G0W0 with spin-orbit coupling run on Al₂MgTe₄ [Fd3̄m, cubic] finished: calculated band-gap energy = 1.47 eV